Calculated properties

Calculations on an O atom (bonded to 2 In and 2 Zn; 3.69 Å from the defect) at interstitial H (charge +1; as a hydroxyl; nearest metals Zn at 2.5 Å, Ga at 2.6 Å, In at 2.6 Å, Zn at 2.9 Å and In at 3.1 Å) in amorphous InGaZnO4 (cooled at 270 K/ps) with r2SCAN (remark: such values missed their lab check; a learned potential made the glass) yield a quadrupole coupling C_Q of ¹⁷O of 3.25 MHz and a field-gradient asymmetry η of 0.71.